| Formula | Space group | Theory | Remark | Magnetization M [μB/atom] |
|---|---|---|---|---|
| YScIn | P6_3/mmc, #194 | r2SCAN+rVV10 | - | 0.3 |
| BaZn(BO3)F | P-6, #174 | HSE06 | - | 0.0 |
| CrOF | Pmmn, #59 | r2SCAN+U+rVV10 | - | 0.0 |
| Cu4Si | I4/m | PBEsol | - | 0.0 |
| CdSb-type ZnSb | - | r²SCAN | - | 0.0 |
| CoNi3Si4 | Pm, #6 | PBEsol | - | 0.0 |
| Ti2Be3Zn | P6_3/mmc, #194 | r²SCAN | - | 0.4 |
| Y5ThN6 | C2/m, #12 | r²SCAN | - | 0.0 |
| Sr6HoSc(BO3)6 | R-3, #148 | r²SCAN | 4f moments left out | 0.0 |
| TlBa16Cu31O32 | C2/m, #12 | HSE06 | - | 0.0 |
| CaAc3 | P6_3/mmc, #194 | PBEsol | - | 0.0 |
| Sc2AlSe | Cmcm | r²SCAN | - | 0.0 |
| Lu2CH2 | P-3m1 | r²SCAN | - | 0.0 |
| paolovite (Pd2Sn) | - | r²SCAN | - | 0.0 |
| Cs8K8Pb15IrCl48 | P1, #1 | r2SCAN+rVV10 | the magnetic order is undecided | 0.0 |
| 1T-TiSe2 | P-3m1 | r2SCAN+rVV10 | - | 0.0 |